First-principles data

With G0W0 from r2SCAN, we obtain for In2SiS3 in P-1, no. 2 (gap: G0W0, wavelength: 589, thickness: 500) a calculated band gap by G0W0 to which the spectrum is moved of 2.40 eV.